Simulation summary

Task: estimate the r²SCAN ΔSCF result for a Zn atom (neighbours O at 1.90, 1.96 and 2.05 Å; H at 1.68 Å; nearest metal Zn at 2.79 Å; 1.68 Å from the defect) at an O vacancy holding two H (charge +2; as one H on metal and a hydroxyl; the missing O was bonded to 4 Zn; nearest metals Zn at 1.8 Å, Zn at 1.9 Å, Zn at 2.1 Å, Zn at 2.4 Å and Zn at 3.4 Å) in amorphous Ga-Zn mixed oxide with a molar Ga-to-Zn ratio of 1:2 (remark: not checked against measurements; a learned potential made the glass; without the cell's charged background, about 0.2 eV higher per unit of positive charge).
Answer: Zn 2p core-level binding energy shift relative to the Zn average in the defect-free film 0.45 eV